DFT results

HSEsol gives TlAlSi2Te6 [C2] a theoretical band gap of 1.51 eV.
PBE0 predicts that NbKF6 [F-43m, #216] has a theoretical band gap of 8.67 eV.
HSE06 hybrid DFT predicts that Sn2Mg7Te3 [R3m, #160] has a theoretical band gap of 0.60 eV.
HSE06 hybrid DFT gives Li6GeS [I41/amd] a theoretical band gap of 1.28 eV.
HSE06 hybrid DFT gives K5CsO2I2 [Cmmm, #65] a theoretical band gap of 2.00 eV.
r2SCAN+U gives TiAlGdCaO6 [Pc, #7] a theoretical band gap of 3.78 eV.
DFT (PBE) predicts that LiCa2C3H [P4/mbm] has a theoretical band gap of 1.25 eV.
DD-r2SCANH with spin-orbit coupling gives Hg2Nb2O7 [Fd-3m] a theoretical band gap of 2.10 eV. As measured, Hg2Nb2O7 (Fd-3m) has a band gap of 1.8 eV (n-type electrode).
r2SCAN meta-GGA gives TiScBN [Cmcm, #63] a theoretical band gap of 0.00 eV.
DFT (PBEsol) gives Cd2Mg2LiP3 [P2_1/m, #11] a theoretical band gap of 0.69 eV.
HSE06 hybrid DFT gives Hg3O2Cl2 [P2_1/c, #14] a theoretical band gap of 1.34 eV.
r2SCAN+rVV10 gives Nb2CuS4 [P3m1, #156] a theoretical band gap of 0.00 eV.
r2SCAN meta-GGA gives YAgSe2 [P2_12_12_1, #19] a theoretical band gap of 1.58 eV.
r2SCAN meta-GGA predicts that Cs2TeO3 [P-3, #147] has a theoretical band gap of 3.92 eV.
HSE06 hybrid DFT predicts that Cs2PdI2Br4 [I4/mmm] has a theoretical band gap of 1.22 eV.
r2SCANh predicts that LiHB2O4 [P1] has a theoretical band gap of 7.24 eV.